DFT results

Q: What does r2SCAN+rVV10 give for orthorhombic CuScSnTe3 in Cmcm?
A: The ρ is 6.44 g cm⁻³.

Task: estimate the r²SCAN result for triclinic Ni8Rh6Pt in P-1.
Answer: resistivity–mean free path product along the worst axis 11.1 ×10⁻¹⁶ Ω m² and current spin polarisation P -22 %

Task: estimate the r²SCAN result for tetragonal Zr2CoIr2CuAl2 in P-4m2.
Answer: plasma frequency ω_p 3.70 eV, rms Fermi velocity ⟨v_F²⟩^(1/2) 4.12 ×10⁵ m/s, ρ_0 × λ 15.2 ×10⁻¹⁶ Ω m², lowest free-carrier plasma energy 3.67 eV, largest principal plasma frequency 3.71 eV and ρ × λ (best axis) 15.1 ×10⁻¹⁶ Ω m²

Q: What does r²SCAN give for rhombohedral VCrC2 in R-3m?
A: The magnitude of the Cr quadrupole coupling constant is 6.85 MHz, the highest pure quadrupole resonance frequency of chromium is 3.71 MHz, the electric field gradient V_zz at C is 0.12 ×10²¹ V/m² and the asymmetry parameter η of the C EFG tensor is 0.29.

Task: estimate the r²SCAN result for rhombohedral La3Pd2Pt7 in R-3m.
Answer: N(E_F) 0.69 per eV per atom

Measurements on ZrAl2 (P63/mmc) find a density of 4.561 g/cm³ (X-ray density).
Task: estimate the r²SCAN result for hexagonal Laves phase ZrAl2.
Answer: G-modulus 99.3 GPa, Young's modulus 234 GPa, Poisson's ratio σ 0.18, ρ 4.57 g cm⁻³, bulk modulus 122 GPa and universal anisotropy index A^U 0.02

Task: estimate the r²SCAN result for orthorhombic Co5IrGa6 in Cmmm.
Answer: mean Bader charge on cobalt atoms -0.27 e, mean Bader charge on iridium atoms -1.25 e and mean Bader charge on gallium atoms 0.43 e

Task: estimate the r²SCAN result for tetragonal ordered SrAg2In0.5Al1.5 in P-4m2.
Answer: real part of the relative permittivity at 633 nm -14 and ε_2 at 633 nm 13